First-principles data

Formula, Space group, Functional, Mean atomic volume [Å^3/atom]
BaMgRhIn2, P4/mmm, DFT (r2SCAN), 27.3